Calculated properties

[OrbMol (a learned potential, on PBE0 structures)] reaction H2FSi–OH + HF + HF → products: activation energy Ea = -0.217 eV, energy of reaction (ΔrE) = -0.387 eV